First-principles data

We ran HISS on Gd substituting for La in La2AuIn8 (space group P4/mmm) (1 in 8) and found that its density of states within about 0.4 eV of the Fermi energy is 0.335 states/eV per atom, its spin polarization ratio near the Fermi energy is -0.24 %, its cell spin magnetic moment is 7.029 μ_B and its maximum spin magnetic moment on a single atom is 7.208 μ_B. When Mg2GeO4 (space group Fddd, #70) is calculated with MACE-MPA-0+D3(BJ) (machine-learned potential), the bulk modulus is 124 GPa. Measurements on Mg2GeO4 (phase not stated) find a bulk modulus of 179 GPa. When neutral V_Co (site 4 of 7) in Co13Ni3 (space group Amm2, #38) (in the nickel-rich limit, using a cell of 32 atoms) is calculated with vdW-DF2 (remark: doubtful: it includes the strain energy of another functional's geometry), the E_form is 0.90 eV. When Sn4Hf3ZrS12 (space group Pm, #6) is calculated with PET-OMAD-S (machine-learned potential), the speed of sound (shear waves, polycrystal) is 1.921 km/s and the θD^el is 223.3 K. We ran PBEsol+D3(BJ) on CdZn2STe2 (space group P3m1, #156) and found that its average electron effective mass is 0.09 m₀. We ran rev-vdW-DF2 on WPt3Cu2 (space group P4/mmm, #123) and found that its density of states within about 0.4 eV of the Fermi energy is 0.621 states/eV per atom. When neutral V_Sc (site 3 of 4) in Sc5Al3N8 (space group P4mm, #99) (32 atoms per supercell) is calculated with RS-DDH, the calculated maximum bandgap in the neighbourhood of the Fermi energy is 0.729 eV and the calculated E_LUMO − E_HOMO is 0.000 eV. We ran HSE06 on O_N (next to 3 Hf and 3 Mo) in HfZrMoN3 (space group P63mc, #186) (site fraction 1/24) and found that its substitution energy is -1.54 eV. We ran r2SCAN+D3(BJ) on a neutral F vacancy in Na2SnF6 (space group P-31m) (27-atom cell, from the pure elements) and found that its E_form is 5.22 eV. When LiLuNiGe (space group F-43m, #216) is calculated with PET-OMat-S (machine-learned potential), the ΔEf is -0.57 eV atom⁻¹. We ran r²SCAN on Bi substituting for Sr (6-fold site) in Sr3SiO5 (space group P4/ncc) (1 in 12) and found that its calculated maximum bandgap in the neighbourhood of the Fermi energy is 1.871 eV and its calculated E_LUMO − E_HOMO is 1.213 eV. When neutral V_As (next to 1 Ga and 3 In) in In5Ga2P4As3 (space group Cm, #8) (42 atoms per supercell) is calculated with PBEsol, the calculated maximum bandgap in the neighbourhood of the Fermi energy is 0.638 eV and the calculated E_LUMO − E_HOMO is 0.000 eV. We ran PBEsol on neutral V_Fe in FeCu4S4 (space group I-42m, #121) (36-atom simulation cell, with respect to the elemental phases) and found that its E_form is 0.87 eV. We ran HSE06+D3(BJ) on a 2D sheet of ZrTi3Te8 (space group R-3m, #166) (thickness of 2 layers) and found that its calculated band-gap energy is 0.00 eV. We ran r²SCAN on Mo_Fe (site 1 of 3) in Fe2PtPd (space group P2/m, #10) (site fraction 1/16) (remark: doubtful) and found that its density of states within about 0.4 eV of the Fermi energy is 0.597 states/eV per atom, its spin polarization ratio near the Fermi energy is -41.93 %, its cell spin magnetic moment is 50.56 μ_B and its maximum spin magnetic moment on a single atom is 3.210 μ_B. We ran HSE03 on a film, in (001) orientation, of Ba3Au2Ge4 (thickness ≈ 9 Å, indices referred to the ordered cell, La substituted for the outermost Ba) and found that its density of states within about 0.2 eV of the Fermi energy is 0.645 states/eV per atom. When Ta4Mo (space group I4/m) is calculated with HSE06, the calculated band-gap energy is 0.00 eV. We ran HSE06 on a (11-20)-oriented Co2Pd3Ni surface (space group P3m1, #156) (slab thickness = 6.6 Å) (remark: doubtful: it includes the strain energy of another functional's geometry) and found that its E_surf is 1.51 J/m2. We ran HSE06 on a (1 0 0)-oriented BaAu2AgGa surface (space group I-4m2, #119) (slab thickness = 6.7 Å) and found that its density of states within about 0.2 eV of the Fermi energy is 0.314 states/eV per atom. We ran optB88-vdW on the (0001) surface of BaPb3 (space group R-3m) (5.7 Å film) (remark: doubtful: it includes the strain energy of another functional's geometry) and found that its E_surf is 0.42 J/m2. We ran PBEsol on the (100) surface of Mg4Zr5 (space group I4/mmm) (4.7 Å film) and found that its electron work function is 3.51 eV. We ran mBEEF on neutral V_Te in Li3HTeO4 (space group P21/m, #11) (36 atoms per supercell) and found that its cell spin magnetic moment is 2 μ_B and its maximum spin magnetic moment on a single atom is 0.766 μ_B. When a (1 1 0)-oriented TiPt2Cu surface (space group P4/mmm, #123) (slab thickness = 9.1 Å) is calculated with HSE06, the density of states within about 0.2 eV of the Fermi energy is 0.286 states/eV per atom. We ran PBEsol+DMFT on RuAgBi2O6 (space group R3) and found that its maximum PM-phase persistent d-shell moment is 2.278 μ_B and its maximum instantaneous local moment of a d shell is 2.606 μ_B. When a film, in (10-10) orientation, of BaSr (~11 Å thick, outermost Ba replaced by Eu) is calculated with PBEsol, the average distance from each atom to its closest neighbor is 4.055 Å, the thickness d from the bottommost to the topmost atom is 8.247 Å and the nearest-neighbour separation between a substitutional atom and the host film is 3.959 Å. When the (010) surface of HfAuN (space group Pmmn) (10.1 Å film) is calculated with r²SCAN, the E_surf is 1.55 J/m2. We ran MACE-MPA-0 (machine-learned potential) on BeZnTe2 (space group Cm, #8) and found that its V/N is 26.2 Å^3/atom. When a film, in (0001) orientation, of VSn2 (~7 Å thick, outermost Sn replaced by Pb) is calculated with LDA, the maximum spin magnetic moment on a single atom is 2.033 μ_B. We ran PBEsol on neutral V_Co (next to 4 Co, 1 Ir and 7 Ni) in IrCo6Ni5 (space group Cmmm, #65) (36-atom simulation cell, with respect to the elemental phases) and found that its E_form is 1.73 eV. We ran HSE12 on a neutral O interstitial in Ba2CuO2F2 (space group I4/mmm) (35-atom cell) and found that its density of states within about 0.4 eV of the Fermi energy is 0.085 states/eV per atom. We ran r2SCAN+SOC on CaHgI2 (space group R-3m, #166) and found that its calculated band-gap energy is 3.83 eV. We ran SG4 on As_Se (site 1 of 2) in Tl2Hg3Se4 (space group C2/c, #15) (site fraction 1/16) (remark: doubtful: it includes the strain energy of another functional's geometry) and found that its substitution energy is 1.39 eV.